DFT results

## CaCd2Al2Se6 (P1)
r2SCAN+D3(BJ) results
mean electronic relative permittivity: 5.154
long-wavelength refractive index (mean over directions): 2.270

## AgZn2AlS3O (Cm)
DFT (PBEsol) results
remark: doubtful
mean electronic relative permittivity: 6.155
long-wavelength refractive index (mean over directions): 2.481

## AlAuAgAsS4 (No. 1)
DFT (PBEsol) results
remark: doubtful
mean electronic relative permittivity: 9.810
long-wavelength refractive index (mean over directions): 3.132

## CsAuF6 (R-3)
DFT-LDA results
mean electronic relative permittivity: 2.545
long-wavelength refractive index (mean over directions): 1.595
birefringence (extraordinary less ordinary index): 0.009